Computed values

1. Mg2GaSbO6 (R3): HSE06 calculated least direct gap 4.61 eV